{"formula": "4H-carborundum", "sg": "No. 186", "case": "Al_{Si}-Va_{Si} complex", "xc": "hybrid DFT (HSE06)", "remark": "Al_Si–v_Si(-4) may not be converged; Al_Si–v_Si can rearrange into a lower defect; v_Si(-4) may not be converged; v_Si can rearrange into a lower defect", "complex binding energy (n-type limit, EF = Ec, positive = bound) [eV]": -1.18}